Calculated properties

The (H_i + F_i) complex in monoclinic HfO2 (space group P21/c) (spin-polarized, total moment 1 μB at charge state -1 and 0 μB at charge state -2, not the lowest-energy structure but a metastable one at charge state -1) was studied in DFT-HSE06 (remark: one charge is never the lowest (negative U); the pair isn't bound at some charges; the host also self-traps holes; from an extrapolated curve; such barriers missed their lab check, and real ones can be far lower), where its classical capture barrier from the configuration-coordinate curves (hole capture at charge -2) equals 0.37 eV.